DFT results

Calculations on CH$_2$CCCHCH$_2$CHC(ads) on Ir(111) with optB88-vdW//rev-vdW-DF2 (remark: the same calculation in rev-vdW-DF2 missed its lab check) yield a formation energy relative to CH$_4$(g) and H$_2$(g) of 6.26 eV.

Calculations on MoNI$_2$ adsorbed on the Mo/N-terminated (001) surface of β-Mo$_2$N with RPBE//rev-vdW-DF2 (remark: the same calculation in rev-vdW-DF2 missed its lab check; some starts fell apart, so it may be short-lived) yield a formation energy taking Mo(s), HI(g), NH$_3$(g) and H$_2$(g) as the reference states of -1.94 eV.

With RPBE//rev-vdW-DF2, we obtain for CH$_2$C(CH$_2$)CH$_2$O(ads) on Ru(0001) (remark: the same calculation in rev-vdW-DF2 missed its lab check) an E$_f$ [CH$_4$(g)/H$_2$O(g)/H$_2$(g) reference] of 4.90 eV.

With RPBE on r2SCAN geometries, we obtain for the neutral aluminum vacancy in ruthenium aluminide (Pm$\bar{3}$m) (remark: not checked against measurements; the vacancy wasn't relaxed in its final electronic state; the vacancy reconstructs) an E$_f$ (bulk Al reference) of 3.54 eV.